DFT results

crystal & space group & system & theory & remark & result \\
\hline
orthorhombic Si$_2$CN$_4$ & No. 41 & -3% isotropic strain within the (010) plane & r²SCAN & - & strain energy per atom 13.92 meV per atom; average in-plane stress (tensile positive) -5.773 GPa \\
tetragonal Zr$_2$AgNi$_3$In$_2$ & No. 115 & under uniaxial strain of -3% in the [001] direction & r²SCAN & - & DOS within ~0.2 eV of E$_F$ 0.636 states/eV per atom; axial stress under uniaxial loading (tensile positive) -2.182 GPa \\
triclinic C$_{26}$H$_{10}$F$_2$N$_4$S$_2$ & No. 2 & at p = 1 GPa & rVV10 & doubtful & m$_h$* (harmonic average over directions) 1.611 m_0 \\
rhombohedral GaBSb$_2$ & No. 160 & - & PET-OMat-S (machine-learned potential) & - & E$_{form}$ 0.28 eV atom⁻¹ \\